DFT results

The Au_i defect in Si was studied in DD-RSH-CAM (remark: a lower state may be missing; this method missed its lab check), where its upper limit of the stable charge-state range equals 1 e and its lowest stable charge state q equals 0.00 e.
Cd on Cu's site in Cu2O (Pn-3m) was studied in DFT-HSE06 (remark: this method missed its lab check), where its upper limit of the stable charge-state range equals 1 e.
W on Mg's site in rutile MgF2 (P42/mnm) was studied in r2SCAN with HSE06 band edges (remark: a further charge may be stable; the carriers may be the host's own; a charge may not be stable), where its upper limit of the stable charge-state range equals 4 e.
Within DD-RSH-CAM, the Zn_i defect in AlSb (remark: a charge may not be stable; a lower state may be missing; this method missed its lab check) is found to have an upper limit of the stable charge-state range of 2 e.